Calculated properties

According to DFT (PBEsol), the point defect $\mathrm{Ir_{i}}$ in IrSi [Pnma, orthorhombic] (remark: the same calculation in r2SCAN missed its lab check on diffusion in compounds; the perfect crystal would probably distort at 0 K; a lower path may exist; the crystal distorts easily, so it may depend on the cell; may not be converged with the cell's size) has a diffusion activation energy Q along the a axis, defect formation plus migration, stoichiometric composition at 300 °C of 4.04 eV and a Q∥c (formation plus migration), stoichiometric crystal at 300 °C of 4.04 eV.